1. reaction AlH3(N(CH3)3)* → AlH3* + N(CH3)3* on Al/Co-terminated CoAl(110) precovered with 17.6 Co per nm², surface cell area 0.91 nm²: harmonic transition-state theory on RPBE//rev-vdW-DF2 (remark: the barrier may be far too high, as the path may not begin at the reactant's lowest pose; may include the slab's own magnetism; the path may rise further; only an estimate, as no saddle converged; may be too fast, as any rise to the separated fragments isn't counted; further bonds break past the saddle) log10 of the reaction probability per collision from the gas (300 °C) -19.0
2. one P atom on free-standing pristine monolayer 1H-WS2: rev-vdW-DF2 on r²SCAN+rVV10 geometries (remark: r2SCAN+rVV10 missed the one such barrier measured; the atom probably desorbs more easily than it passes; partly strain, at r2SCAN+rVV10's lattice constant) barrier to pass through the sheet from where it lands 3.82 eV
3. clean Au(111), ordered monolayer of the carboxylic acid C12H24O2 (R-COOH → RCOO* + ½ H2, R = undecyl), areal density 3.92 nm⁻², 2-molecule supercell: rev-vdW-DF2 (remark: without the herringbone reconstruction) number of gauche bonds in the tails 0 per cell, mean number of bonds to the surface 2 per molecule, mean bond length from the molecule's O to the surface's Au 2.25 Å
4. Sn_i in amorphous ZrO2, net charge +3, Fermi energy at midgap, cell average over ground-state sites: HSE06 on r²SCAN geometries (remark: not checked against measurements; a learned potential made the glass) solution energy (against a free Sn atom) -3.02 eV
5. bare α-Al2O3(0001), ordered monolayer of the carboxylic acid C8H8O2 (R-COOH → RCOO* + H*, R = benzyl, H* on a surface anion), 2.56 molecules per nm², 1 per cell: BEEF-vdW on rev-vdW-DF2 geometries (remark: this kind of calculation missed its lab check; such changes were mostly too negative) change in work function on coating (the step in the vacuum level, with no band bending) -1.39 eV
6. amorphous Ga-Zn oxide (Ga:Zn = 1:1), Zn atom (bonded to 4 O; 2.85 Å from the defect) at an O vacancy holding one H (charge +1; as H on metal; the missing O was bonded to 2 Ga and 1 Zn; nearest metals Ga at 1.8 Å, Ga at 1.9 Å, Zn at 2.6 Å, Zn at 2.9 Å and Ga at 3.3 Å): HSE06 on r²SCAN geometries (remark: such values missed their lab check; a learned potential made the glass) quadrupole coupling C_Q of ⁶⁷Zn 11.0 MHz
7. gas-phase formation of Ga(CH3CH2O)(C2H5)2 and C2H6 from Ga(C2H5)3 and CH3CH2OH by protonolysis: transition-state theory with Eckart tunneling on PBE0-D3(BJ)//ωB97X-D3(BJ) (remark: the same calculation in ωB97M-V missed its lab check on rates) log10 of the rate constant in cm³ molecule⁻¹ s⁻¹ (100 °C, high-pressure limit) -18.2, log10 of the rate constant in cm³ molecule⁻¹ s⁻¹ (200 °C, high-pressure limit) -17.7, log10 of the rate constant in cm³ molecule⁻¹ s⁻¹ (300 °C, high-pressure limit) -17.2, log10 of the rate constant in cm³ molecule⁻¹ s⁻¹ (400 °C, high-pressure limit) -16.9
8. amorphous InGaO_x (In/Ga = 2/1), O atom (bonded to 4 In at 2.08 to 2.24 Å), quenched, defect-free, sample ID 5: LAK on r²SCAN geometries (remark: such values missed their lab check; a learned potential made the glass) quadrupole coupling C_Q of ¹⁷O 2.25 MHz
9. amorphous In-Ga-Zn oxide (In:Ga:Zn = 1:4:1), In atom (neighbours O at 2.08, 2.11, 2.17, 2.28, 2.31 and 2.44 Å; nearest metal Zn at 3.14 Å), defect-free, quenched sample 7: LAK ΔSCF on r²SCAN geometries (remark: not checked against measurements; a learned potential made the glass) core-level In 3d binding-energy shift (relative to its element's mean in the defect-free film) 0.10 eV
10. gaseous SnMe3(GeH3), name: (germyl)trimethyltin: binary-encounter-Bethe (BEB) theory on Hartree-Fock orbitals with an ωB97M-V threshold (remark: this method missed its lab check) peak total electron-impact ionization cross section 17.6 Å²
11. AlN(10-10) slab with a single H adsorbed on every top-layer N and a single OH on every top-layer Al, band of the antisymmetric C-H stretch of CH3 bonded to N (the lower in wavenumber of 2 such; 5 modes per cell) at the reacting site after the step O-H* + Hf(NMe2)4 → O-Hf(NMe2)3* + HNMe2, cell area 0.9 nm²: DFT (PBEsol) (remark: not checked against measurements; the product may have lower forms; rough, from few k-points) infrared intensity (per cell, summed over both in-plane directions) 200 km/mol
12. gas-phase reaction of PtH(CH3)(cod) and AlH3 yielding PtH2(cod) and AlH2(CH3), cod: 1,5-cyclooctadiene: ωB97M-V//ωB97X-D3(BJ) (remark: not checked against measurements) reaction enthalpy at 298 K -46.4 kJ/mol, Gibbs energy of reaction at 100 °C and 1 bar -54.8 kJ/mol, Gibbs energy of reaction at 200 °C and 1 bar -57.0 kJ/mol, Gibbs energy of reaction at 300 °C and 1 bar -59.1 kJ/mol, Gibbs energy of reaction at 400 °C and 1 bar -61.2 kJ/mol